Simulation summary

- C4O2Se4 (P21/c, No. 14): TASK electron effective mass m* 3.53 mₑ
- Li2Ba2SbBi (P-6m2), +4.5% shear strain between [0001] and [11-20]: LDA (remark: doubtful) electron effective mass m* 0.31 mₑ
- GaAl4As4Sb (Imm2, No. 44): PBEsol electron effective mass m* 0.12 mₑ
- BaSrSe2O8 (P-3m1): LDA electron effective mass m* 0.49 mₑ
- CuGaSiTe4 (I-4, No. 82), lattice fixed to that of CuInSiTe4: rSCAN electron effective mass m* 0.23 mₑ
- zinc-blende beryllium sulfide, (001) in-plane biaxial strain of +2%, no out-of-plane cell relaxation: HSE06 electron effective mass m* 0.36 mₑ
- C18H15BrF3NO (P1): r2SCAN+rVV10 electron effective mass m* 2.07 mₑ
- C2H5O3Re (P21/c, No. 14), at p = 6 GPa: rVV10 electron effective mass m* 2.57 mₑ
- Cs4Pd2Te3Se (Cmc21, No. 36), ordered Cm structure with 50% unlike-atom pairs: r2SCAN+rVV10 electron effective mass m* 0.70 mₑ
- SrGeP2O8 (C2/m, No. 12): LAK electron effective mass m* 0.56 mₑ
- Ga7PAs6 (R3m), on the lattice of Al7PAs6: rev-vdW-DF2 electron effective mass m* 0.03 mₑ
- NaAgI6 (P-1, No. 2), ε_biax = +0.75% in the (001) plane: MS-PBEl electron effective mass m* 1.21 mₑ
- urea (CH4N2O) (P-421m): HSE12s electron effective mass m* 0.76 mₑ
- MgZnO2 (I-42d, No. 122): r2SCAN-L electron effective mass m* 0.30 mₑ
- Cd5OTe4 (I-4m2), at 2 GPa: AK13 electron effective mass m* 0.15 mₑ
- CdPb4S4Se (R3m, No. 160), ε_[11-20] = +2.25%, uniaxial: PBEsol electron effective mass m* 0.14 mₑ
- C8H6O4S2W (P-1, No. 2): rVV10 electron effective mass m* 3.15 mₑ
- C5Cl3MnO5Sn (P21/c, No. 14), ε_biax = +2% in the (001) plane: rVV10 electron effective mass m* 1.85 mₑ
- Mg4CdHgS6 (P1, No. 1): PBEsol electron effective mass m* 0.23 mₑ
- PbCdSe2 (P3m1, No. 156): TM electron effective mass m* 0.23 mₑ
- cubic potassium niobate, at p = 8 GPa: HSE06 electron effective mass m* 0.39 mₑ
- C2F6Hg2O6S2 (P-1, No. 2), at p = 6 GPa: rMGGAC (remark: doubtful) electron effective mass m* 4.02 mₑ
- Li7SbO6 (R3, No. 146): rVV10 electron effective mass m* 0.65 mₑ
- CaGeCl4 (C2/m), on the lattice of CaSnCl4: rSCAN (remark: doubtful) electron effective mass m* 0.84 mₑ
- LiFeBr2I2 (C2, No. 5): HSE06 (remark: doubtful) electron effective mass m* 7.55 mₑ
- BaPd2S4 (P21/m, No. 11), ε_biax = -1.6% in the (001) plane: r2SCAN electron effective mass m* 0.82 mₑ
- CaSnC2O6 (R-3, No. 148), ε_biax = -1.5% in the (0001) plane: LDA electron effective mass m* 1.06 mₑ
- Cs4RbCuSb2 (R-3m, No. 166), ε_[1-100] = +1%, uniaxial: LDA (remark: doubtful: the gap is so narrow that the bands may be inverted) electron effective mass m* 0.16 mₑ
- YScGe2O7 (C2, No. 5): LDA electron effective mass m* 0.47 mₑ
- C4H6O2 (P21/c, No. 14), at p = 1.5 GPa: rMS-RPBEl (remark: doubtful) electron effective mass m* 6.89 mₑ
- SnTeS4 (P2/m, No. 10), under +4.5% shear between [100] and [010]: N12 electron effective mass m* 0.51 mₑ
- Rb2Se5 (C2/m), on the lattice of K2Se5: HSE06 electron effective mass m* 0.57 mₑ